First-principles data

crystal & symmetry & case & theory & remark & result \\
\hline
Ba3MgTa2O9 & P-3m1 & - & HISS & - & calculated energy band gap 5.74 eV \\
C10H4F3NO2S & P21/c & - & optB88-vdW & - & conduction-band effective mass 8.60 mₑ \\
Y₃Ni₂Zn₃ & P-62m, hexagonal & - & MACE-MPA-0 (machine-learned potential) & - & ΔEf -0.39 eV/atom \\
Ta₃Os & Pm-3n, cubic & under uniaxial strain of -1.5% in the [110] direction & MS2 & - & N(E) within ~0.2 eV of EF 0.579 states/eV per atom \\
Ti4NbGa3 & I4/mmm & - & N12-SX & - & N(E) within ~0.2 eV of EF 0.304 states/eV per atom \\
GaAl4PSb4 & R3m & - & MACE-MPA-0 (machine-learned potential) & - & volume 27.8 Å^3/atom \\
Sc6FeAl2 & P-62m & - & GGA-PBEsol & - & ΔEf -0.25 eV/atom \\
Li₂ThAs₂ & P-3m1, trigonal & - & HSE & - & calculated energy band gap 1.45 eV \\
YCo2Ge2 & I4/mmm & - & GGA-PBEsol & - & N(E) within ~0.4 eV of EF 0.700 states/eV per atom \\
GeSnS2Te2 & P-3m1 & - & r2SCAN+D3(BJ) & - & volume 25.9 Å^3/atom \\
MnGe₃Te₄ & R-3m, rhombohedral & - & PBEsol+SOC & - & largest on-site spin moment 4.179 Bohr magnetons; maximum absolute local orbital moment 0.032 Bohr magnetons \\
Ca₄HgSe₅ & R-3m, rhombohedral & - & HSE & - & calculated energy band gap 2.20 eV \\
SrLa2TiO6 & R-3 & on the lattice of SrLa2SnO6 & r²SCAN & - & bulk modulus B0 78 GPa \\
C2H2N6O4 & P21/c & at 4 GPa & DD-PBE0 & - & calculated energy band gap 6.20 eV \\
LuTaO4 & I41/amd & - & HSE06+BSE & - & optical reflectance for 589 nm light 11.09 %; n at 589 nm 1.998 \\
Mo4SSe3Te4 & Cm & at 8 GPa & LDA & doubtful: the gap is so narrow that the bands may be crossed or inverted & calculated energy band gap 0.14 eV \\